Computed values

formula & symmetry & method & remark & result \\
\hline
CsMnO2 & I41/amd, tetragonal & r2SCAN+U & - & atomic volume 20.0 A^3/atom \\
ThIrIn & Pnma, orthorhombic & r2SCAN & - & G-modulus 39 GPa; Young's modulus 107 GPa \\
CoSnF7 & Cmcm, orthorhombic & r2SCAN+U & - & crystallographic density D_x 4.29 g/cc; energy above the convex hull of competing phases 1 meV/atom \\
Rh4Pt4Sb & I4/mmm, tetragonal & r2SCAN & - & atomic volume 15.0 A^3/atom \\
BaV3S6Cl2 & P321, trigonal & r2SCAN+rVV10 & the magnetic order is undecided & maximum on-site magnetic moment 0.93 μ_B; saturation magnetization 0.14 T; E(lowest non-FM order) − E(FM) 0.0 meV per magnetic atom \\
Li2Ba2Cd15 & R-3m, rhombohedral & r2SCAN & - & net magnetization 0.00 μ_B/atom \\
LiCuPO4 & I-4, tetragonal & vdW-DF3-opt2 & the magnetic order is undecided & net magnetization 0.14 μ_B/atom \\
Sr3Al2P4 & C2/c, monoclinic & r2SCAN+rVV10 & - & crystallographic density D_x 3.30 g/cc; energy above the convex hull of competing phases -50 meV/atom; E_coh per atom 4.25 eV per atom \\